{"compound": "Si0.75Ge0.25(110)/SiO2 interface with Si0.75Ge0.25 pseudomorphically strained to Si", "system": "Si dangling bond (backed by three Si, a centre of the Pb family) with added H near the interface, 0.8 Å into the Si0.75Ge0.25 from interface 2", "method": "DFT-HSE06", "remark": "one site in one model; a lower structure may be missing; this method missed its lab check", "binding energy (positive if bound) relative to interstitial H 9.5 Å into the Si0.75Ge0.25 (Fermi level at the VBM of Si0.75Ge0.25) [eV]": 2.19, "binding energy (positive if bound) relative to interstitial H 9.5 Å into the Si0.75Ge0.25 (Fermi level at mid-gap of Si0.75Ge0.25) [eV]": 2.63, "binding energy (positive if bound) relative to interstitial H 9.5 Å into the Si0.75Ge0.25 (Fermi level at the CBM of Si0.75Ge0.25) [eV]": 2.20}